Calculated properties

NaNCO (space group R3m), ε_biax = -1.2% in the (0001) plane / SevenNet-0 (machine-learned potential) / elastic strain energy 0.566 meV per atom / direction-averaged in-plane stress σip (positive for tension) -0.528 GPa
Nb2MoRu (space group P4/mmm) / r2SCAN / theoretical density 9.778 g cm⁻³ / ⟨dNN⟩ 2.759 Å / cell length a 3.194 Å / lattice constant c 6.375 Å / average distance from the Ru site to its 14 nearest neighbors 2.953 Å
YScAu2Cd2 (space group P4/mmm), ε_biax = +3% in the (110) plane / HSE06 / calculated band gap 0.00 eV
WNb2Mo4 (space group R3m) / SOGGA / density of states N(E) averaged over approximately EF ± 0.2 eV 0.848 states/eV per atom
Ca3GeO (space group Imma), uniaxially strained by +2.25% along [010], zero transverse strain / HSE06 / ⟨dNN⟩ 2.529 Å / shortest Ca–neighbor distance in the first coordination shell 2.368 Å / longest Ca–X distance (X = first-shell neighbor) 2.423 Å
AgFe2SbTe4 (space group C2) / PBEsol / magnetization M 0.71 μB per atom
TiTa5Ge3 (space group R3), ε_biax = +1.6% in the (0001) plane, all other strains zero / LDA / density of states N(E) averaged over approximately EF ± 0.2 eV 0.483 states/eV per atom
FeCo4Pt6Mn (space group Pmm2) / SevenNet-l3i5 (machine-learned potential) (remark: without LO-TO splitting) / highest optical phonon frequency at Γ 282 1/cm